DFT results

| formula | space group | system | measured | functional | remark | calculated E_gap [eV] |
|---|---|---|---|---|---|---|
| ZnO | P3m1 | - | ZnO (hexagonal): band gap 3.2 eV (300 K, direct) | PBE0 | - | 3.1 |
| InSbO₄ | C2/m | - | - | DFT-HSE06 | - | 2.7 |
| AuNiTa₂ | P4mm | - | - | WC | - | 0.0 |
| In3GaPSb3 | R3m | - | - | HSEsol | - | 0.0 |
| Cu₄Ca₄SbAs₃ | I4mm | - | - | OFR2 | - | 0.0 |
| Ga₂S₂Te | I4₁md | ε_biax = +1.5% in the (110) plane | - | DFT-r2SCAN | - | 2.4 |
| 2-MnP₄ | - | ε_biax = -1% in the (010) plane | unstrained MnP4 (monoclinic 8-layer (8L), C2/c): band gap 0.28 eV (single crystal, thermal gap, twice the resistivity activation energy, resistivity vs temperature) | DD-RSH-CAM | doubtful: the k-points may have missed a band edge, or a crossing of bands | 1.9 |
| BaLi₄P₂ | R3̄m | at the lattice parameters of Li₄BaAs₂ | - | vdW-DF-cx | - | 0.8 |
| In₄AuCu | P4/mmm | - | - | optB88-vdW | - | 0.0 |
| RaRbF₆ | Pm3̄ | uniaxially strained by -2% along [001] | - | DFT-PBEsol | - | 0.0 |
| Sn4TiS4Se6 | P3m1 | +1.5% biaxial strain in the (0001) plane | - | HSE06+D3(BJ) | - | 0.9 |
| SnBi4S7 | P-3m1 | +1.2% uniaxial strain along [11-20] | - | rVV10 | - | 0.5 |
| Y2CuAl | P4/mmm | - | - | optB88-vdW | - | 0.0 |
| Hg₂Cd₄S₄TeSe | P1 | biaxially strained by +4.5% in the (001) plane, cell otherwise fixed | - | DFT-HSE06 | - | 0.9 |
| SrCd2C3N6 | C2/m | - | - | DFT-HSE06 | - | 3.8 |
| CuAu₂Fe | P4/mmm | - | - | PBEsol+DMFT | - | 0.0 |